With r2SCAN+rVV10 on rev-vdW-DF2 geometries, we obtain for an ordered monolayer of the carboxylic acid C13H10O2 (R-COOH → RCOO* + ½ H2, R = biphenyl-4-yl) on unmodified iridium (111) (3.93 × 10¹⁴ molecules/cm², 2 per cell) (remark: not checked against measurements) a bare-surface work function Φ0 of 5.65 eV.